DFT results

baddeleyite (ZrO2), complex of N incorporated on the O sublattice and La incorporated on the Zr sublattice, charge +1, spin 1/2, on the O site with 3 Zr at a mean 2.09 Å, about C1 symmetry, nucleus: O with 3 Zr at 2.08 to 2.17 Å, 2.62 Å from the atom with the most spin | r2SCAN on HSE06 geometries (remark: in a test radical the isotropic part was over 25% off the all-electron value) | ¹⁷O isotropic hyperfine coupling constant -7.44 MHz | anisotropic part b of the ¹⁷O hyperfine interaction (A∥ = a_iso + 2b) -5.54 MHz
slab model of the orthorhombic Pca21 HfO2 (010) surface (free-standing, 2 cation layers), polar along c, each face carrying 2 × 2 F in place of 2 O per 26 Å² | PBEsol on r2SCAN+rVV10 geometries (remark: not checked against measurements; the bare film is only metastable; it may have no barrier to the lower form; only metastable) | total-energy change per oxygen atom of the bare film replaced by 2 F, with uptake of HF and release of H2O (exothermic if negative) -2.150 eV
diamond-cubic Ge, complex of H at an interstitial site and a Sn substitutional, at the measured lattice, charge 0, spin 1/2, about C3v symmetry, nucleus: Sn with 4 Ge at 2.60 to 2.84 Å, part of the defect and with the most spin | DD-PBE0 on HSE06 geometries (remark: this charge is never the stable one; sensitive to the k-mesh) | net spin within the atom's Voronoi cell 0.237 electrons
amorphous In-Zn-O with In:Zn = 1:3, O atom (bonded to 1 In and 3 Zn at 1.98 to 2.28 Å), defect-free, melt-quenched sample 6 | r²SCAN (remark: such values missed their lab check; a learned potential made the glass) | nuclear quadrupole coupling constant C_Q of ¹⁷O 2.25 MHz | electric field gradient asymmetry parameter 0.49
the reaction MoO2(acac)2(g) + 3 BH3(g) → Mo(s) + 2 CH2CCHCCH(g) + 3 BH2OH(g) + 3 H2O(g), acac: acetylacetonate | rev-vdW-DF2 (remark: this method missed its lab check, putting depositions too far uphill) | electronic contribution to the reaction energy 4.14 eV | Gibbs reaction energy at 200 °C, all gases at 1 bar each 0.58 eV | Gibbs reaction energy at 300 °C, all gases at 1 bar each -0.15 eV | Gibbs reaction energy at 400 °C, all gases at 1 bar each -0.87 eV
α-cristobalite SiO2(101) with 4.9 single silanols per nm², Ga atom (in C4H10GaO3; bonded to 2 C, and to O of the surface) of the adsorbed product of the step O-GaEt2* + O3 → O-GaEt(CH2CH2-OOOH)* (earlier: GaEt3 binds at O-H and loses Et as C2H6), coverage 0.61 per nm² | HSE06 ΔSCF on r2SCAN+rVV10 geometries (remark: its lab check passed, but had no case like this; its calibration, in a metal, may not carry over; the product may have lower forms) | Ga 2p3/2 binding energy (referenced to the vacuum level of the adsorbate-free surface, calibrated to one measured line) 1122.95 eV
clean (010) surface of β-Ga2O3, O atom (in CHO2; bonded to C, and to Ga of the surface; one of 2 alike) of reacted HCOOH (split into CHO2 (on Ga) and H (on O)), adsorbed at a surface density of 0.73 × 10¹⁴ per cm² | r2SCAN on r2SCAN+rVV10 geometries (remark: the surface is metastable, as it has a lower form; other products may be lower) | net Bader charge of the oxygen atom in the ground state -1.22 e | O Bader charge (core-hole state, incl. hole charge) -0.70 e | ΔN_Bader of the adsorbate (core-hole state minus ground state, overestimates charge transfer) 0.23 | peak-to-peak variation of the initial-state oxygen 1s shift among like atoms 0.25 eV
amorphous InGaZnO4 (cooled at 3 K/ps), Zn atom (bonded to 4 O at 1.92 to 2.16 Å), defect-free, quenched sample 6 | r²SCAN (remark: such values missed their lab check; a learned potential made the glass) | C_Q(⁶⁷Zn) -26.9 MHz | electric field gradient asymmetry parameter 0.47
interstitial H near the interface of Al2SiO5 on GaN(0001), 0.3 Å into the GaN from interface 2, the N face, (000-1), of GaN against Al2SiO5, bonded to 1 N at charge +1, bonded to 1 Si at charge -1 | HSE (remark: one site in one model; this method missed its lab check; includes rebonding) | ΔQ = (Σ m_i ΔR_i²)^½ between charge states +1 and -1 8.4 amu^½ Å
crystalline GaF3 (R-3c), etch reaction GaF3(s) + 3 C2H6(g) → Ga(C2H5)3(g) + 3 HF(g) | RPBE//r2SCAN+rVV10 (remark: only r2SCAN+rVV10 has a lab check's verdict) | overall reaction energy per atom removed 4.30 eV
crystalline LiF (Fm-3m), etch reaction LiF(s) + THF(g) → LiF(THF)(g) | r2SCAN+rVV10 | overall reaction energy per atom removed 2.12 eV
the gas-phase oxidative addition Rh(EtCp)(CO) + H2O → RhH(EtCp)(OH)(CO) | ωB97X-D3(BJ) | O–H distance in the product (broken bond) 2.46 Å | O–H Mayer bond order in the product (broken bond) 0.00 | distance between the newly bonded Rh and O atoms in the product 2.01 Å | product Mayer bond order for the newly created Rh–O bond 0.80 | distance between the newly bonded Rh and H atoms in the product 1.55 Å | product Mayer bond order for the newly created Rh–H bond 0.86